Simulation summary

ordered SnGe₀.₅Si₁.₅N₄ (Pm), under biaxial strain of -1% in the (001) plane by SevenNet-l3i5 (machine-learned potential) => energy relative to the unstrained structure 2.245 meV per atom, average in-plane stress (tensile positive) -2.786 GPa